First-principles data

| Formula | Symmetry | Method | Magnetic moment [μB per atom] |
|---|---|---|---|
| cubic LiCoFe4O8 | F-43m, No. 216 | r2SCAN+U | 1.1 |
| tetragonal K2PdBr5 | P4/m, No. 83 | r2SCAN | 0.0 |
| Cs2Ce(PO4)2 | P-3m1 | r2SCAN | 0.0 |
| orthorhombic Ni3MoO4(TeO3)2 | P2_12_12_1, No. 19 | r2SCAN+U | 0.0 |